According to r2SCAN+rVV10, one HCl molecule on free-standing monolayer h-BN with a triangular nine-atom hole (six B and three N) whose 9 rim atoms each carry one H (dissociated) (remark: Cl comes free of the sheet; one such state, which may not be the lowest) has a Bader charge of the molecule's atoms together of -0.24 e, a shortest distance from the molecule's H to the sheet's N of 1.12 Å and a net spin moment of 0.00 μB.